Computed values

r2SCAN predicts that Y<sub>7</sub>In [Fm-3m] has a volume-normalized absorption cross section of a small nanosphere in water (400–700 nm) of 26 μm²/μm³ and a volume-normalized absorption cross section of a small nanosphere in water (700–1350 nm) of 5.1 μm²/μm³. r2SCAN gives La<sub>2</sub>NiRh<sub>4</sub>Ge<sub>3</sub> [P-4m2] a mean Bader effective charge Q<sub>B</sub> of La of 1.60 e, a mean Bader effective charge Q<sub>B</sub> of Ni of -0.07 e, a mean Bader effective charge Q<sub>B</sub> of Rh of -0.78 e and a mean Bader effective charge Q<sub>B</sub> of Ge of -0.01 e. r2SCAN+rVV10 predicts that CsRbCuP [P2<sub>1</sub>/m] has a mean Bader effective charge Q<sub>B</sub> of Cs of 0.68 e, a mean Bader effective charge Q<sub>B</sub> of Rb of 0.72 e, a mean Bader effective charge Q<sub>B</sub> of Cu of -0.08 e and a mean Bader effective charge Q<sub>B</sub> of P of -1.32 e. r2SCAN+U predicts that Fr<sub>2</sub>LiMn<sub>3</sub>F<sub>12</sub> [R-3] has a magnetization M of 0.67 Bohr magnetons per atom.